Simulation summary

Q: What does GGA-PBEsol give for ZrRuN2(11-20) surface [R-3m, no. 166] (9.9 Å film) (remark: doubtful: it includes the strain energy of another functional's geometry)?
A: The surface formation energy is 3.13 J m-2.

Q: What does r²SCAN give for Si(001) surface [Ia-3, no. 206] (10.0 Å film, hydrogen-capped)?
A: The VBM depth below vacuum is 4.44 eV.

Task: estimate the GGA-PBE result for Si3C2Ge(100) surface [I-4m2, no. 119] (6.6 Å film).
Answer: E_vac − EF 4.41 eV

Q: What does optB88-vdW give for V substituting for Mo in NbMoSe4 [P-6m2] (1 in 4) (remark: doubtful: it includes the strain energy of another functional's geometry)?
A: The energy of substitution is -0.03 eV.

Task: estimate the PET-OMat-S (machine-learned potential) result for Co2NiGe(110) surface [Fm-3m, no. 225] (4.0 Å film).
Answer: surface formation energy 1.61 J m-2

Experimentally, Co (β (HCP), P63/mmc) has a mean surface energy of 2.1 J/m².
Q: What does MACE-MPA-0 (machine-learned potential) give for hcp Co(0001) surface [P63/mmc, no. 194] (11.9 Å film)?
A: The surface formation energy is 2.27 J m-2.

Task: estimate the PBEsol+D3(BJ) result for a Pb(In) center (site 2 of 2) in BiIn2SbTe6 [Cm, no. 8] (1 in 6) (remark: doubtful: it includes the strain energy of another functional's geometry).
Answer: energy of substitution 0.28 eV

Task: estimate the GGA-PBE result for CuSe(10-10) surface [P63/mmc, no. 194] (6.7 Å film).
Answer: nearest-neighbor distance averaged over all atoms 2.521 Å, geometric slab thickness excluding atomic radii 5.467 Å and smallest interatomic separation 2.490 Å

Task: estimate the GGA-PBE result for a thin film exposing the (10-10) face of MgCd2Zn3O6 (about 10 Å thick ({11-20} on the underlying hexagonal axes), with Cu for the outermost Cd).
Answer: conduction band minimum below the vacuum level 5.43 eV

Q: What does PBE+D3(BJ) give for Au4Ag(001) surface [Immm, no. 71] (22.1 Å film) (remark: doubtful: it includes the strain energy of another functional's geometry)?
A: The surface formation energy is 1.49 J m-2.

Task: estimate the PBE+D3 result for LiGaAsI(11-20) surface [R3m, no. 160] (12.4 Å film).
Answer: conduction band minimum below the vacuum level 3.95 eV

Q: What does r²SCAN give for FeB-type TiB(001) surface (6.8 Å film)?
A: The DOS near EF (about ±0.2 eV) is 0.684 states/eV per atom.